Computed values

gaseous MoO2(OSiH3)Br was studied in ωB97X-D3(BJ), where its permanent electric dipole moment (μ) equals 2.68 D.
Within a collision-limit estimate on r2SCAN-D4//PBE0-D3(BJ), the gas-phase reaction Cu(dmae) → Cu + dmae (dmae: 2-dimethylaminoethoxo) (remark: not checked against measurements) is found to have an upper limit of log10 k∞ (k∞ in s⁻¹) at 200 °C of -13.3, an upper limit of log10 k∞ (k∞ in s⁻¹) at 300 °C of -8.0 and an upper limit of log10 k∞ (k∞ in s⁻¹) at 400 °C of -4.3.
Within HSE06 hybrid DFT, V_N near the Si₄O₅N₂/Si(001) interface (0.6 Å into the Si from interface 1, at a site bonded to 3 Si) (remark: one site in one model; the carrier is trapped on other atoms nearby; this method missed its lab check) is found to have an E(+1/0) − E_V, with E_V of Si of 0.06 eV, an E_C − E_t (+1/0, Si) of 1.06 eV, a thermodynamic transition level ε(+1/0) relative to the valence band maximum of amorphous Si₄O₅N₂ of 2.56 eV, a thermodynamic transition level (+1/0), energy below the conduction band minimum of amorphous Si₄O₅N₂ of 3.44 eV, an E(0/-1) − E_V, with E_V of Si of 0.43 eV and an E_C − E_t (0/-1, Si) of 0.70 eV.
Within DFT (PBEsol), a 5-atom W cluster on monolayer h-BN (lowest form found, unreacted with the surface) (remark: the same calculation in r2SCAN+rVV10 missed its lab check) is found to have a binding energy per atom relative to isolated adatoms (positive = bound) of 4.83 eV, an energy cost of splitting off one atom as an isolated adatom of 6.93 eV, a ΔE per atom relative to bulk metal of 4.00 eV, a per-atom atomization energy of the supported cluster, to free atoms and the bare surface of 5.15 eV and an energy required to break up into separate 3- and 2-atom clusters on the surface of 6.83 eV.
Within r2SCAN meta-GGA, a single H substituting for one O in amorphous In–Zn oxide of composition In:Zn = 1:1 (charge +1, with H bonded to Zn at 1.75 Å, Zn at 1.82 Å, Zn at 2.17 Å, and 2.74 Å from the nearest O) (remark: a learned potential made the glass; this method's wavenumbers just missed their lab check) is found to have a highest harmonic vibrational frequency of H of 1119 1/cm and a net atomic charge of H from Bader analysis of -0.47 e.
Within PBEsol (partly with r2SCAN force constants) + T-matrix and Boltzmann transport, a Cr_In center in bixbyite In₂O₃ (C2-symmetric In site, charge +1, 2 unpaired electrons, no free-carrier scattering, 1e20 defects/cm³) (remark: the same calculation in r2SCAN missed its lab check on dopants that give free carriers; the defect's scattering is probably a little low; leaves out scattering by the defect's spin or reorientation) is found to have a lattice thermal conductivity κ_L at 300 K including only the force-constant perturbation of the defect of 12.0 W/(m·K).
Within r2SCAN with semicore states, an O atom (bonded to 4 In at 2.08 to 2.37 Å) in amorphous mixed oxide of indium, gallium and zinc in the atomic proportions 10:1:1 (defect-free, quenched sample 3) (remark: such values missed their lab check; a learned potential made the glass; the sign means little, as η is near 1) is found to have a nuclear quadrupole coupling constant C_Q of ¹⁷O of 2.66 MHz.
the gas-phase reaction SnCl(NMe2)3 → Sn(NMe2)3 + Cl was studied in CCSD(T)//PBE0-D3(BJ), where its DH_298 (bond dissociation enthalpy) equals 369.7 kJ/mol.